First-principles data

bare a-InGaZnO₄ surface, reacted H2O2 (split into HO2 (on Zn) and H (on O)), 0.86 nm⁻² coverage
functional: r2SCAN on r2SCAN+rVV10 geometries
remark: one small patch, and a learned potential made the glass; other products may be lower
E_vac(with adsorbate) − E_vac(without adsorbate): -0.64 eV

am-SiO₂ with a surface OH concentration of 4.1 per nm², intact adsorbed trimethyl(pyrrolidino)silane, 0.69 nm⁻² coverage
functional: r2SCAN on r2SCAN+rVV10 geometries
remark: one small patch, and a learned potential made the glass; the surface is metastable, as it has a lower form; at best metastable, as a reacted form is lower
E_vac(with adsorbate) − E_vac(without adsorbate): -0.54 eV

clean GaAs(110), reacted HCl (split into Cl (on Ga) and H (on As)), 0.74 nm⁻² coverage
functional: r2SCAN on r2SCAN+rVV10 geometries
remark: other products may be lower
E_vac(with adsorbate) − E_vac(without adsorbate): 0.27 eV

F/a-Al₂O₃ at 7.2 F atoms nm⁻², adsorbed atomic O, 0.90 nm⁻² coverage
functional: r2SCAN on r2SCAN+rVV10 geometries
remark: one small patch, and a learned potential made the glass; the surface is metastable, as it has a lower form; a bond of the surface opens
E_vac(with adsorbate) − E_vac(without adsorbate): 0.12 eV